| crystal | symmetry | case | functional | remark | result |
|---|---|---|---|---|---|
| NbC | Fm-3m | neutral niobium vacancy (V<sub>Nb</sub>), rich limits set by the pure elements or spontaneous vacancies, ignoring other compounds | optB86b-vdW on r2SCAN geometries | not checked against measurements | formation energy (Nb-rich) 3.50 eV; formation energy (C-rich) 3.38 eV |
| N on O's site in amorphous InGaZnO4 of low density (5.24 g/cm³) | - | at an O site originally bonded to Ga at 1.84 Å, Ga at 1.84 Å, Zn at 2.04 Å, Fermi level at the conduction band minimum, against ½N2 and ½O2 | hybrid DFT (HSE06) | a learned potential made the glass; not checked against measurements, and a related check on crystals missed; a single hole may be bound too weakly; one site in one model | formation energy (charge 0) 4.42 eV |
| CCCHCHCCC/Mo(110) adsorption system | - | - | rev-vdW-DF2 | this method missed its lab check | formation energy (against CH4(g) and H2(g)) 6.09 eV |
| interstitial Cl in amorphous In-Ga-Zn oxide (In:Ga:Zn = 1:2:1) | - | at a site where it rests at charge -1 as a chloride ion, with Cl bonded to Ga at 2.28 Å, In at 2.57 Å, Fermi level at the conduction band minimum, against ½Cl2 | HSE06 (relaxed in HSE06) | a learned potential made the glass; not checked against measurements; one site in one model; includes a lasting rearrangement of the glass | formation energy (charge -1) -1.81 eV |
| cyclic surface species [C(C(C)(CH<sub>3</sub>))CCC(CH<sub>2</sub>)CHCH] on Ru(0001) | - | - | r2SCAN+rVV10//rev-vdW-DF2 | the same calculation in rev-vdW-DF2 missed its lab check | formation energy (against CH4(g) and H2(g)) 10.09 eV |
| CNH adsorbed on Al-terminated theta-CuAl<sub>2</sub>(001) | - | - | RPBE//rev-vdW-DF2 | the same calculation in rev-vdW-DF2 missed its lab check | formation energy (against CH4(g), NH3(g) and H2(g)) 2.51 eV |
| interstitial H near the interface of SiO2 on Si0.5Ge0.5(001) strained to Si | - | 5.6 Å into the amorphous SiO2 from interface 1, bonded to 1 O at charge +1, bonded to 1 Si at charge -1, Fermi level at the VBM of Si0.5Ge0.5, against H2 molecules | HISS | one site in one model; its depth differs with its charge; not checked against measurements | formation energy (charge -1) 2.57 eV |
| a-In-Ga-Zn-O (In:Ga:Zn = 2:3:1) containing an F_i defect | - | at a site where it rests at charge -1 as a fluoride ion, with F bonded to Zn at 1.99 Å, In at 2.22 Å, Fermi level at the conduction band minimum, against ½F2 | hybrid DFT (HSE06) | a learned potential made the glass; not checked against measurements; one site in one model | formation energy (charge -1) -3.07 eV |
| CH<sub>3</sub>CH<sub>2</sub>CHC/Rh(111) adsorption system | - | - | RPBE//rev-vdW-DF2 | the same calculation in rev-vdW-DF2 missed its lab check | formation energy (against CH4(g) and H2(g)) 3.87 eV |
| oxygen vacancy near the interface of (1-100)-oriented GaN with SiO<sub>2</sub> | - | 3.5 Å into the amorphous SiO2 from interface 2, at a site bonded to 2 Si, Fermi level at the VBM of GaN, against O2 molecules | HISS | one site in one model; not checked against measurements | formation energy (charge +2) 1.33 eV; formation energy (charge +1) 4.34 eV; formation energy (charge 0) 6.47 eV |
| a-In-Ga-Zn-O (In:Ga:Zn = 10:1:1) containing an O_i defect | - | at a site where it rests at charge 0 as a peroxide ion, with O bonded to Zn at 2.00 Å, In at 2.14 Å, and O bonded to In at 2.17 Å, In at 2.41 Å, Fermi level at the conduction band minimum, against ½O2 | HSE06 (relaxed in HSE06) | a learned potential made the glass; not checked against measurements, and a related check on crystals missed; one site in one model; a lower form of another sort isn't counted | formation energy (charge -1) 0.44 eV |
| CH<sub>3</sub>CH<sub>2</sub>CH* on the Si-terminated hexagonal MoSi<sub>2</sub>(10-11) surface | - | - | RPBE//rev-vdW-DF2 | the same calculation in rev-vdW-DF2 missed its lab check | formation energy (against CH4(g) and H2(g)) 2.35 eV |
| Ti(CH3NCH2)(N(CH3)2)3 adsorbed on Si-terminated C49-TiSi2(021) (axes a < c < b) | - | - | rev-vdW-DF2 | this method missed its lab check | formation energy (against Ti(s), CH4(g), NH3(g) and H2(g)) 3.80 eV |
| NCO adsorbed on Cu(111) | - | - | RPBE//rev-vdW-DF2 | the same calculation in rev-vdW-DF2 missed its lab check | formation energy (against NH3(g), CH4(g), H2O(g) and H2(g)) 2.84 eV |
| self-adatom on the (311) surface of face-centered cubic aluminum | - | ideal cut | RPBE | not checked against measurements | formation energy (against the bulk) 0.19 eV |
| near-interface O vacancy in Al<sub>2</sub>O<sub>3</sub>/4H-SiC(0001) | - | 3.4 Å into the amorphous Al2O3 from interface 1, the Si face, (0001), of 4H-SiC against Al2O3, at a site bonded to 3 Al, Fermi level at the VBM of 4H-SiC, against O2 molecules | DFT (r2SCAN) | one site in one model; includes a wider rearrangement of the stack; not converged with the cell's size; a lower structure may be missing; not checked against measurements | formation energy (charge +2) 3.64 eV |
| V_O near the a-HfO<sub>2</sub>/a-InGa<sub>3</sub>Zn<sub>2</sub>O<sub>8</sub> interface | - | 2.5 Å into the amorphous InGa3Zn2O8 from interface 1, at a site bonded to 2 Ga + 1 In, Fermi level at the VBM of amorphous InGa3Zn2O8, against O2 molecules | hybrid DFT (HSE06) | one site in one model; not checked against measurements | formation energy (charge 0) 3.10 eV |
| SiClOH adsorbed on Ru/Si-terminated CsCl-type RuSi(110) | - | - | optB88-vdW//rev-vdW-DF2 | the same calculation in rev-vdW-DF2 missed its lab check | formation energy (against H2O(g), SiH4(g), HCl(g) and H2(g)) -2.74 eV |
| AlCpCl adsorbed on Al/Ni-terminated NiAl(110) | - | - | rev-vdW-DF2 | this method missed its lab check | formation energy (against Al(s), CH4(g), HCl(g) and H2(g)) 3.28 eV |
| CH<sub>3</sub>CH<sub>2</sub>CHC/Ir(211) adsorption system | - | - | RPBE//rev-vdW-DF2 | the same calculation in rev-vdW-DF2 missed its lab check | formation energy (against CH4(g) and H2(g)) 3.52 eV |
| CH<sub>3</sub>N(CH<sub>2</sub>)CH<sub>3</sub>/γ-TiAl(110) (Al-terminated) | - | - | RPBE//rev-vdW-DF2 | the same calculation in rev-vdW-DF2 missed its lab check | formation energy (against CH4(g), NH3(g) and H2(g)) 3.49 eV |
| OH adsorbed on Al/Co-terminated CoAl(110) | - | - | r2SCAN+rVV10//rev-vdW-DF2 | the same calculation in rev-vdW-DF2 missed its lab check; the slab's lower magnetic state isn't used | formation energy (against H2O(g) and H2(g)) -1.08 eV |
| adsorbed Ta(CH<sub>3</sub>C(CH<sub>2</sub>)CH<sub>3</sub>)(CH<sub>3</sub>)<sub>3</sub>Cl on the aluminum-terminated (110) surface of Al<sub>3</sub>Ta | - | - | optB88-vdW//rev-vdW-DF2 | the same calculation in rev-vdW-DF2 missed its lab check | formation energy (against Ta(s), CH4(g), HCl(g) and H2(g)) 3.79 eV |
| SiOC(CH<sub>3</sub>)(CHC(CH<sub>3</sub>)(O)) adsorbate on Co(0001) | - | - | rev-vdW-DF2 | this method missed its lab check; some starts fell apart, so it may be short-lived | formation energy (against CH4(g), H2O(g), SiH4(g) and H2(g)) 3.38 eV |